| compound | symmetry | method | computed energy gap [eV] | experiment |
|---|---|---|---|---|
| 1T-HfSe2 | P-3m1 | PBE+D3(BJ) | 0.27 | band gap 1.13 eV (n-type) |